Calculated properties

With r²SCAN+rVV10, we obtain for Cu7Te4 (space group P-3m1) a magnetization M of 0.00 Bohr magnetons per atom.